According to GGA-PBEsol, tetragonal Pd3FeAg2 (P4/mmm, tetragonal) (remark: doubtful: it relaxed to a cell whose proportions differ from the given one's by over 8%; without LO-TO splitting) has a top optical phonon of 258 cm⁻¹.